First-principles data

According to optB88-vdW//r2SCAN+rVV10, the reaction O-[C6H15Si]* + MoCl5 → O-MoCl4* + [C6H15Si]Cl at a full inhibitor layer of (tert-butyl)(dimethylamino)dimethylsilane (bound by SiMe2(tBu)(NMe2) + H* → SiC6H15* + C2H7N; 2.1 per nm²) on amorphous SiO2 with 4.1 OH per nm² (1.45 nm² cell) (remark: not checked against measurements; a higher saddle may lie on the way; one patch of a glass that a learned potential made; the slab has a lower form) has a transition-state energy relative to the separated reactants of 2.17 eV and an activation barrier relative to the adsorbed state of 3.12 eV.